Simulation summary

Calculations on silicon magnesium aluminum oxide glass (Si₀.₅Mg₀.₂₇Al₀.₂₃O₁.₆₁₅) with r²SCAN+rVV10 (remark: a learned potential made the glass) yield a harmonic phonon specific heat at 500 K of 1.01 J/(g K) and a harmonic phonon specific heat at 600 K of 1.07 J/(g K).